{"formula": "wurtzite CdSe", "sg": "P63mc", "case": "Ge-for-Cd substitution (Ge_{Cd})", "xc": "DD-RSH-CAM", "remark": "this charge state isn't settled", "shortest Ge–Se separation, defect charge +2 [Å]": 2.39, "distance of the Ge atom from the lattice site, charge +2 [Å]": 0.01}